{"compound": "alpha-quartz SiO2", "space_group": "P3221", "system": "C on O's site next to P on Si's site, net spin 0 μB at charge +3 and 1 μB at charge +2", "method": "DD-r2SCAN", "remark": "one charge is never the lowest (negative U); the pair isn't bound at some charges; an unsure charge correction; one vibration describes it poorly; such values missed their lab check", "electron–phonon coupling strength (Huang–Rhys factor) in charge state +3, from the geometry of charge state +2": 110, "1D effective phonon energy ħΩ, charge +3, +3/+2 CCD [meV]": 17, "electron–phonon coupling strength (Huang–Rhys factor) in charge state +2, from the geometry of charge state +3": 56, "1D effective phonon energy ħΩ, charge +2, +3/+2 CCD [meV]": 49, "FWHM at 0 K of the luminescence from electron capture by a centre of charge +3 [eV]": 0.52, "spectral width of the emission at T = 0 K (h⁺ capture, initial q = +2) [eV]": 0.56}
{"compound": "monoclinic HfO2", "system": "H_i–O_i, overall spin moment 1 μB when the defect charge is -2, 0 μB when it is -3, metastable arrangement when it is -3", "method": "DFT-r2SCAN", "remark": "one charge is never the lowest (negative U); the pair isn't bound at some charges; one vibration describes it poorly; from an extrapolated curve; such values missed their lab check", "electron–phonon coupling strength (Huang–Rhys factor) in charge state -3, from the geometry of charge state -2": 100}
{"compound": "zincblende GaAs", "system": "point defect As_i, overall spin moment 0 μB when the defect charge is +1, 1 μB when it is 0, metastable arrangement when it is 0", "method": "DFT-HSE06", "remark": "one vibration describes it poorly; from an extrapolated curve; such values missed their lab check", "electron–phonon coupling strength (Huang–Rhys factor) in charge state 0, from the geometry of charge state +1": 43}
{"compound": "wurtzite GaN", "space_group": "#186", "system": "F_N–Sc_Ga, M_tot = 0 μ_B at q = +2, M_tot = 1 μ_B at q = +1", "method": "DD-r2SCAN", "remark": "one charge is never the lowest (negative U); one vibration describes it poorly; such values missed their lab check", "electron–phonon coupling strength (Huang–Rhys factor) in charge state +2, from the geometry of charge state +1": 49, "1D effective phonon energy ħΩ, charge +2, +2/+1 CCD [meV]": 30, "1D effective phonon energy ħΩ, charge +1, +2/+1 CCD [meV]": 31, "spectral width of the emission at T = 0 K (h⁺ capture, initial q = +1) [eV]": 0.49}